At the rev-vdW-DF2 level, the reaction of adsorbed NH₂ with adsorbed O to give adsorbed NH and OH on silicon-terminated PtSi(011) (lattice constants b < a < c) (remark: this method missed its lab check; the surface itself rearranges) shows an activation barrier with respect to the separately adsorbed reactants of 0.44 eV.
At the optB88-vdW//rev-vdW-DF2 level, the surface reaction H₂O(ads) + Cl(ads) → HCl(ads) + OH(ads) on Si-terminated hexagonal MoSi₂(10-11) (remark: the same calculation in rev-vdW-DF2 missed its lab check) shows an activation barrier with respect to the separately adsorbed reactants of 0.44 eV.
According to rev-vdW-DF2, the elementary step *Zn(C₂H₅)₂ + *MoF₆ → *Zn(C₂H₅)₂F + *MoF₅ on the Mo(110) surface (remark: this method missed its lab check; an adsorbed state has a lower form, perhaps behind a barrier; the path may rise further; only an estimate, as no saddle converged; further bonds break past the saddle) has an activation barrier with respect to the separately adsorbed reactants of 0.12 eV.
According to r²SCAN+rVV10//rev-vdW-DF2, the reaction Rh(C2H4)2(Cp)* + O* → Rh(cyclo[CCHCHCHCH])(C2H4)2* + OH* on Rh(111) precovered with 10.2 O per nm² (1.57 nm² cell) (remark: the same calculation in rev-vdW-DF2 missed its lab check on clean surfaces' barriers; includes a transfer of charge that depends on the cell, and is probably overstated; the slab's lower magnetic state isn't used) has an activation barrier with respect to the separately adsorbed reactants of 1.14 eV.
At the r²SCAN+rVV10//rev-vdW-DF2 level, the elementary step CH₃C(C)C(C)CHCHCC* + O* → CH₂C(C)C(C)CHCHCC* + OH* on Ru(0001) (remark: the same calculation in rev-vdW-DF2 missed its lab check) shows an activation barrier with respect to the separately adsorbed reactants of 1.35 eV.
At the RPBE//rev-vdW-DF2 level, the reaction W(N(CH3)2)2* + O* → W(CH3NCH2)(N(CH3)2)* + OH* on W(110) shows an activation barrier with respect to the separately adsorbed reactants of 1.92 eV.
At the r²SCAN+rVV10//rev-vdW-DF2 level, the TiH(CH₃)Cl₂* + H* -> Ti(CH₃)Cl₂* + H₂* step on the Al-terminated Al₃Ti(110) slab (remark: the same calculation in rev-vdW-DF2 missed its lab check; the saddle is only one stage's, and another may be higher; DFT didn't follow the whole path) shows an activation barrier with respect to the separately adsorbed reactants of 0.97 eV.
At the rev-vdW-DF2 level, the reaction W(N(CH3)2)* + H* → W* + HN(CH3)2* on Si-terminated tetragonal WSi2(112) (remark: this method missed its lab check; only an estimate, as no saddle converged) shows an activation barrier with respect to the separately adsorbed reactants of 1.87 eV.
According to r²SCAN+rVV10//rev-vdW-DF2, the reaction H2* + F* → HF* + H* on Si-terminated C49-TiSi2(021) (axes a < c < b) (remark: the same calculation in rev-vdW-DF2 missed its lab check) has an activation barrier with respect to the separately adsorbed reactants of 1.22 eV.
At the optB88-vdW//rev-vdW-DF2 level, RhCl(CO)₂* + AlI₂* → Rh(CO)₂* + AlClI₂* on RhAl(110) (Al/Rh termination) (remark: the same calculation in rev-vdW-DF2 missed its lab check; a pose with a barely broken bond is lower; close to its periodic image, so may depend on the cell's size) shows an activation barrier with respect to the separately adsorbed reactants of 0.24 eV.
According to RPBE//rev-vdW-DF2, the reaction Sc(Me-amd)* + H* → Sc* + HMe-amd* on Sc/Si-terminated ScSi(010) (axes c < a < b) (HMe-amd: N,N'-dimethylacetamidine, Me-amd: N,N'-dimethylacetamidinate) (remark: the program warned about an electronic state) has an activation barrier with respect to the separately adsorbed reactants of 2.59 eV.
At the rev-vdW-DF2 level, the reaction NbCl₅* + SiCl₃* → NbCl₄* + SiCl₄* on the Si-terminated NbSi₂(10-12) surface (remark: this method missed its lab check; the surface itself rearranges; a much lower path may exist; further bonds break past the saddle) shows an activation barrier with respect to the separately adsorbed reactants of 1.33 eV.